HfZrSn2O8 [P21, no. 4], superlattice period 2 + 2 | PBEsol | calculated energy band gap: 2.64 eV